DFT results

Calculations on interstitial hydrogen complexed with a silicon-for-gallium substitution in wurtzite GaN in #186 (μ_tot(q = +1) = 1 μB, μ_tot(q = 0) = 0 μB) with r²SCAN (remark: one charge is never the lowest (negative U); the pair isn't bound at some charges; such values missed their lab check) yield a relaxation energy (charge +1, from the geometry of charge 0) of 0.92 eV, a Huang Rhys factor (charge +1, from the geometry of charge 0) of 19, an effective phonon energy (charge +1, along the +1/0 configuration coordinate) of 45 meV, a relaxation energy (charge 0, from the geometry of charge +1) of 1.15 eV, a Huang Rhys factor (charge 0, from the geometry of charge +1) of 18 and an effective phonon energy (charge 0, along the +1/0 configuration coordinate) of 61 meV.
With r²SCAN, we obtain for a silicon-site vacancy complexed with a nitrogen-for-carbon substitution in 4H-SiC (on a hexagonal C lattice site and a quasi-cubic Si lattice site, total spin moment 1 μB in the -2 charge state and 0 μB in the -3 charge state) (remark: such values missed their lab check) a relaxation energy (charge -2, from the geometry of charge -3) of 0.30 eV, a Huang Rhys factor (charge -2, from the geometry of charge -3) of 4.1, an effective phonon energy (charge -2, along the -2/-3 configuration coordinate) of 64 meV, a relaxation energy (charge -3, from the geometry of charge -2) of 0.35 eV, a Huang Rhys factor (charge -3, from the geometry of charge -2) of 4.5 and an effective phonon energy (charge -3, along the -2/-3 configuration coordinate) of 70 meV.